bare Ir(111) surface, band of the symmetric Ta-Cl stretch of Cl bonded to Ir and Ta (one mode per cell) at the reacting site after the step TaCl5 → TaCl4* + Cl*, computational cell 1.0 nm² in area; DFT (PBEsol) (remark: not checked against measurements; the product may have lower forms); infrared band strength per cell for out-of-plane polarisation: 0.7 km/mol
the aqueous cleavage of the Si-Ge bond of Si(GeH3)(SiH3)(OH)-GeH3 (a cluster model of SiGe) by HF2⁻, 3 further explicit waters, etchant at 1 mol/L, associative path; r2SCAN-D4/SMD//B3LYP-D4 (remark: this method missed its lab check; in ωB97M-V/SMD it lies below a neighboring minimum, so is no barrier from that side); relative Gibbs energy of the third transition state (hydrogen transfer, 25 °C, separated reactants = 0): 31.0 kJ/mol
Ga atom dissolved interstitially in amorphous WN, geometry-optimized from the largest cavities, site average; RPBE on r2SCAN geometries (remark: not checked against measurements; a learned potential made the glass; the glass settled further at some sites; an estimate, as the glass settled further at some sites); solution energy relative to bulk Ga: 1.17 eV
α-cristobalite SiO2(101) with 4.9 Q3 silanols (single Si-OH) per nm², reaction O-MoCl4* + H2O2 → O-MoCl3(OOH)* + HCl (co-reactant's ligand exchange; following O-H* + MoCl5 → O-MoCl4* + HCl; the grafted Mo is bonded to one O of the surface), slab model with a 1.63 nm² lateral cell; r2SCAN+rVV10 (remark: this method missed its lab check on barriers; a lower path may exist; the saddle may be that of another motion); E_a from the adsorbed state: 0.85 eV; transition state energy with respect to the isolated reactants: -0.30 eV
carbon-doped BAs (F-43m) with a dopant concentration of 5.7×10²⁰ atoms/cm³ (1.56% of the arsenic replaced), without spin-orbit coupling, periodic arrangement of neutral dopant atoms, undoped bulk r2SCAN cell dimensions; TASK on r2SCAN geometries (remark: not checked against measurements); Fermi level position below the valence band maximum of the undoped host at the same hole concentration with a jellium background: 0.285 eV
wurtzite Zn0.67Mg0.33O with scandium substituted on 8.33% of cation sites and a compensating cation-vacancy concentration of 4.17% of cation sites, σ = 0, Zn26Mg16Sc4O48 SQS (one configuration), homogeneous P reversal, wurtzite → h-BN-like → inverted wurtzite; r2SCAN+rVV10; transition-state cell volume normalised by the number of cation sites: 23.51 Å3; c/a ratio at the saddle point: 1.505; calculated E_g (at the transition state): 2.04 eV
monoclinic zirconium(IV) oxide, Ca-N pair (Ca_Zr–N_O), charge +3, at a 3-fold site of O, C1 symmetry, local vibrational mode: the 3rd highest of 3; PBEsol at r2SCAN's lattice (remark: its lab check passed, but had no case like this; the structure may be metastable in r2SCAN); harmonic frequency: 866 cm^-1
decomposition of Si3H8* into SiH3SiHSiH3* and H* over Si-terminated C54 TiSi2(111) with CH3CH(CH3)O preadsorbed at 4.4 × 10¹⁴ cm⁻², slab area 1.36 × 10⁻¹⁴ cm² per cell; harmonic transition-state theory on r2SCAN+rVV10//rev-vdW-DF2 (remark: the same calculation in rev-vdW-DF2 missed its lab check on clean surfaces' barriers; the surface itself rearranges; the layer rearranges into a lower form than its reference; an adsorbed state may be short-lived; it may split as it lands; the layer has a lower arrangement that the search missed; counts from the reactant's rearranged layer; the top may be too high, as its layer is in a higher form than the reactant's; the search may have missed a lower arrangement of the layer); log10 k_fwd (s⁻¹) at 200 °C: -9.3; log10 k_fwd (s⁻¹) at 300 °C: -6.0; log10 k_fwd (s⁻¹) at 400 °C: -3.7
O dangling bond (backed by one Si) with added H near the interface of amorphous SiO2 on monolayer MoS2, a-SiO2 side of interface 1, d = 1.5 Å; HISS (remark: one site in one model; a lower structure may be missing; the same calculation in HSE06 missed its lab check); energy of the passivation reaction with H2 molecules as the atom reservoir, Fermi level at the mid-gap of monolayer MoS2, exothermic < 0: -2.38 eV
H-free amorphous silicon oxycarbide with 9 at.% C (Si42C10O64 model), reaction Si-O + CH3OH → Si-OCH3 + H-O of one molecule with one Si-O bond, one site chosen for a low-lying TS, d(Si–O) = 1.67 Å, ∠Si–O–Si = 158°, 4 O on the attacked Si, 2 Si on the leaving O; PBE0-D3(BJ) on r2SCAN+rVV10 geometries (remark: barely checked against measurements; the glass is a bond-switching model; probably about 0.2 eV too low, to judge by coupled cluster on molecules); E_TS (vs. free gas + empty glass): -0.47 eV
amorphous In-Ga-Zn oxide (In:Ga:Zn = 1:1:2), O atom (bonded to 3 In and 1 Zn; 2.66 Å from the defect) at an O vacancy holding one H (charge +1; as H on metal; the missing O was bonded to 1 In, 1 Ga and 2 Zn; nearest metals Ga at 1.8 Å, Zn at 2.2 Å, In at 2.5 Å, Zn at 2.9 Å and Ga at 3.2 Å); r2SCAN meta-GGA (remark: not checked against measurements; a learned potential made the glass; without the cell's charged background, about 0.2 eV higher per unit of positive charge; with the core hole its sign may differ); initial-state O 1s core-level binding energy shift relative to the O average in the defect-free film: 0.02 eV; initial-state contribution to the O 1s binding energy shift, referenced to the same atom with no defect present: 0.30 eV
the aqueous oxidation of the Si-Si bond of SiH(SiH3)2-SiH3 (a cluster model of silicon) by H2O2, 2 further explicit waters, etchant at 1 mol/L, multistep oxidation; B3LYP-D4/C-PCM (remark: this method missed its lab check); ΔG(lower → upper point) at T = 25 °C using the barrier-determining pair from ωB97M-V: 128.8 kJ/mol
theta-aluminum(III) oxide, Ga-vacancy pair (Ga_Al–v_Al), charge -2, spin 1/2, on the Al site with 4 O at a mean 1.77 Å and the Al site with 4 O at a mean 1.77 Å, about C1 symmetry, nucleus: Ga with 4 O at 1.82 to 1.88 Å, part of the defect, 6.04 Å from the atom with the most spin; DD-PBE0 on HSE06 geometries (remark: the isotropic part lacks core polarization); ⁶⁹Ga isotropic hyperfine coupling: -0.06 MHz; b(⁶⁹Ga) (axial hf term, A∥ = a + 2b): 0.07 MHz
oxidation of the Si–Ge bond in Si(GeH3)2(OH)-GeH3 (a cluster model of SiGe) by aqueous H2O2 in the presence of HCl, 3 additional explicit water molecules, 1 M preassociated etchant, stepwise oxidation; LC-ωPBE-D3(BJ)/SMD//B3LYP-D4 (remark: this method missed its lab check; the change with temperature is unreliable; a structure keeps a stray imaginary mode; ωB97M-V's barriers for Ge and SiGe are far above those from measured etch rates); log10 of the per-bond transition state theory rate in s⁻¹ at 80 °C with 1 M preformed etchant complex: -6.6
P21/c HfO2 with 6.25% of the cations replaced by Ca and 6.25% by W, 0 GPa, Hf28Ca2W2O64 quasirandom supercell, single configuration; HSE06 hybrid DFT (remark: not checked against measurements); direction-averaged optical permittivity: 4.33
In-Zn-O in the amorphous phase (In:Zn at. ratio 1:5), O atom (bonded to 1 In and 3 Zn; to 1 In and 4 Zn without the defect; 2.87 Å from the defect) at an O vacancy holding one H (charge +1; as H on metal; the missing O was bonded to 1 In and 3 Zn; nearest metals Zn at 2.0 Å, Zn at 2.2 Å, In at 2.6 Å, Zn at 2.7 Å and Zn at 3.2 Å); HSE06 on r2SCAN geometries (remark: such values missed their lab check; a learned potential made the glass); NQCC C_Q for ¹⁷O: -4.48 MHz
In-Ga-O in the amorphous phase (In:Ga at. ratio 1:5), O atom (neighbours Ga at 1.84 Å (which has 4 O), Ga at 1.84 Å (4 O), In at 2.26 Å (6 O)), quenched sample no. 3, free of defects; r2SCAN meta-GGA (remark: not checked against measurements; a learned potential made the glass); initial-state O 1s core-level binding energy shift relative to the O average in the defect-free film: -0.06 eV
hexagonal aluminium nitride (AlN) in P63mc, (10-10) cleavage through a layer of substitutional C on Al sites, B4 structure, planar density of carbon atoms 1.62/nm², equivalent to 1 in 4 primitive cells of the plane, zero net cell charge, atomic layers 1.79 Å apart at the cleavage plane, each half ending in Al and N; r2SCAN meta-GGA; maximum local magnetic moment at a rigid opening of 2.2 Å: 0.38 Bohr magnetons; largest site magnetic moment with the two halves moved rigidly far apart: 0.34 Bohr magnetons
aqueous-phase deprotonation step [Cd(C2O4)(H2O)4] → [Cd(C2O4)(OH)(H2O)2]⁻ + H2O + H⁺, ligand, in any protonation state: oxalate; LC-ωPBE-D3(BJ)/SMD//B3LYP-D4 with no outer waters and a literature proton hydration energy (remark: the same calculation in ωB97M-V/SMD missed its lab check; the method's mean absolute error on like measurements is 4.1 log units); acid dissociation constant (pKa) at 25 °C: 11.3
[PtCl2(OH)2]²⁻ in aqueous solution, square-planar geometry, singlet state; B3LYP-D4/C-PCM with no outer waters; length of the O–H bond to the most positive H atom: 0.969 Å; vibrational zero-point energy: 73.2 kJ/mol; coordination number of Pt: 4
reaction TiBr4* → TiBr3* + Br* on Al-terminated γ-TiAl(110) precovered with 17.5 Al per nm², slab area 1.37 × 10⁻¹⁴ cm² per cell; optB88-vdW//rev-vdW-DF2 (remark: the same calculation in rev-vdW-DF2 missed its lab check on clean surfaces' barriers); energy barrier for the surface reaction from the adsorbed initial state: 0.15 eV; TS energy vs. gas-phase reactant: -1.54 eV; change in apparent activation energy relative to the clean surface, both measured from the gas phase: 0.51 eV
wurtzite GaN in P63mc, Sc on Ga's site next to Zn on Ga's site, charge 0, spin 1/2, about Cs symmetry, nucleus: Ga with 4 N at 1.93 to 1.96 Å, 1.95 Å from the atom with the most spin, mean of 2 alike; HSE06 hybrid DFT (remark: the isotropic part lacks core polarization); ⁶⁹Ga isotropic hyperfine coupling: -88.1 MHz; b(⁶⁹Ga) (axial hf term, A∥ = a + 2b): 1.69 MHz
4H-SiC in P63mc, S on C's site next to Ti on Si's site, 4H polytype, charge +1, spin 1/2, on the quasi-cubic site of C and the quasi-cubic site of Si, about Cs symmetry, nucleus: C with 3 Si at 1.83 to 1.84 Å and 1 Ti at 2.04 Å, 2.04 Å from the atom with the most spin, mean of 2 alike; r2SCAN on HSE06 geometries (remark: not fully relaxed; in a test radical the isotropic part was over 25% off the all-electron value); ¹³C Fermi contact term a: -5.13 MHz; dipolar part of the ¹³C hyperfine interaction, (A∥ − A_iso)/2: 2.53 MHz
Ta substituting for Al at the coincidence interface of RuAl(110) with Ti-terminated TiN(111), area per solute 1.64 nm², supercell with 13:21 surface cells, rotation angle 11.3°, in-plane strains in TiN of 1.7% and -1.2%; DFT (PBEsol) (remark: not checked against measurements; an idealized interface, with no sites tried inside the TiN); minimum segregation energy over all sites, relative to a substitutional site in bulk RuAl (negative if bound): 0.02 eV
o-hafnium(IV) oxide in Pca21, C-C pair (C_O–C_O), charge -1, spin 1/2, on the O site with 4 Hf at a mean 2.18 Å and the O site with 4 Hf at a mean 2.18 Å, about C1 symmetry, nucleus: O with 4 Hf at 2.12 to 2.22 Å, 2.83 Å from the atom with the most spin; PBEsol on HSE06 geometries (remark: the electron may be partly the host's own); ¹⁷O Fermi contact term: -5.86 MHz; uniaxial hyperfine constant b of the oxygen-17 nucleus (A∥ = a + 2b): -1.62 MHz; ¹⁷O quadrupolar coupling constant C_Q: -1.37 MHz; N↑ − N↓ in the atom's Voronoi cell: 0.012 electrons
gas-phase protolysis Ni(CH2CHCH2)Cp + PH3 → Ni(CH2CHCH2)(PH2) + CpH; ωB97X-D3(BJ); ΔS‡ (298 K, 1 bar, singlet path, vs. separated reactants): -152.8 J/(mol K); zero-point energy correction to the activation enthalpy from separated reactants (singlet pathway): -0.8 kJ/mol
diamond cubic elemental silicon in Fd-3m, Au-Mn pair (Au_Si–Mn_i), charge -1, spin 5/2, about C3v symmetry, nucleus: Si with 4 Si at 2.32 to 2.44 Å and 1 Mn at 2.50 Å, 2.5 Å from the atom with the most spin, mean of 3 alike; HSE06 hybrid DFT (remark: sensitive to the k-mesh; the isotropic part lacks core polarization); ²⁹Si HFC A_xx (principal value of smallest magnitude): 2.21 MHz; intermediate-magnitude principal value of the ²⁹Si hyperfine tensor: 2.59 MHz; largest-magnitude principal value of the ²⁹Si hyperfine tensor: 5.43 MHz
Ti2AlC in P63/mmc, Nb migration by the vacancy mechanism, on Al's site, paired with a vacancy of Al; optB86b-vdW on r2SCAN geometries (remark: not checked against measurements); E_b(solute–vacancy), with E_b > 0 for attraction: 0.07 eV
RuCl2(CO)3* → RuCl2(CO)2* + CO* on C2H5-precovered Ru(0001) (3.9 C2H5/nm²), slab area 1.02 × 10⁻¹⁴ cm² per cell; RPBE//rev-vdW-DF2; energy barrier for the surface reaction from the adsorbed initial state: 0.65 eV; TS energy vs. gas-phase reactant: -0.70 eV; change in apparent activation energy relative to the clean surface, both measured from the gas phase: 1.80 eV
a-InGaZnO4 at a low density of 5.24 g/cm³, Zn atom (neighbours O at 1.88 and 1.89 Å; H at 1.56 Å; nearest metal Zn at 2.93 Å; 1.56 Å from the defect) at an O vacancy with one H 2.5 Å away (charge 0; as H on metal; the missing O was bonded to 1 Ga and 2 Zn; the metals nearest to the vacant site are Ga at 1.7 Å, Zn at 1.8 Å, Zn at 2.2 Å, Ga at 3.5 Å and Zn at 3.6 Å); r2SCAN meta-GGA (remark: not checked against measurements; a learned potential made the glass; the isotropic part lacks core polarization; this form is never the stable one in HSE06); ⁶⁷Zn isotropic hyperfine parameter A_iso: -9.5 MHz; principal value of A(⁶⁷Zn) with the smallest magnitude: -5.8 MHz; intermediate-magnitude principal value of the ⁶⁷Zn hyperfine tensor: -10.3 MHz; ⁶⁷Zn hyperfine tensor eigenvalue of greatest magnitude: -12.4 MHz
non-crystalline In–Ga–Zn oxide with [In]:[Ga]:[Zn] = 1:2:1, O atom (bonded to 3 Ga; to 2 Ga and 1 Zn without the defect; 1.64 Å from the defect) at an O vacancy with one H 3.9 Å away (charge -1; as H on metal; the missing O was bonded to 2 Ga and 1 Zn; the metals nearest to the vacant site are Ga at 1.3 Å, Ga at 2.1 Å, In at 2.1 Å, Ga at 3.3 Å and Ga at 3.4 Å); r2SCAN meta-GGA (remark: not checked against measurements; a learned potential made the glass; metals trap two of the electrons, and in HSE06 such forms are almost never as stable as charge +1; without the cell's charged background, about 0.2 eV higher per unit of positive charge; with the core hole its sign may differ); initial-state O 1s core-level binding energy shift relative to the O average in the defect-free film: -0.20 eV; initial-state contribution to the O 1s binding energy shift, referenced to the same atom with no defect present: -0.40 eV
amorphous Ga-Zn oxide (Ga:Zn = 1:1), H atom (of a hydroxyl; nearest O at 1.046 and 1.48 Å; its O has Ga at 1.86 Å (which has 4 O), Zn at 2.16 Å (4 O), Zn at 2.20 Å (4 O)) at interstitial H (charge -1; as a hydroxyl; nearest metals Ga at 2.3 Å, Zn at 2.4 Å, Zn at 2.6 Å, Zn at 2.7 Å and Zn at 2.9 Å); HSE06 on r2SCAN geometries (remark: such values missed their lab check, which had only other elements; a learned potential made the glass; metals trap two of the electrons); ²H quadrupole coupling C_Q (eQV_zz/h): 0.107 MHz; electric field gradient asymmetry parameter: 0.14